{"formula": "nitrogen incorporated in place of oxygen in a low-density amorphous InGaZnO4 network (mass density 5.53 g/cm³)", "case": "fourfold O site in the pristine host, with Ga at 1.83 Å, Zn at 1.98 and 2.49 Å, and In at 2.16 Å", "xc": "HSE06 hybrid DFT", "remark": "a learned potential made the glass; not checked against measurements, and a related check on crystals missed; a single hole may be bound too weakly; one site in one model", "(+1/0) CTL below the CBM [eV]": 1.47, "(0/−1) CTL below the CBM [eV]": 0.73, "(+1/0) CTL above the VBM [eV]": 1.09, "(0/−1) CTL above the VBM [eV]": 1.83}